Computed values

With RPBE, we obtain for W substituting for Ni at the Σ3 (111)[1-10] symmetric tilt grain boundary in CsCl-type NiAl (1.76 solute atoms per nm²) (remark: not checked against measurements) a minimum E_seg with respect to an equivalent bulk NiAl site (negative if bound) of -0.33 eV.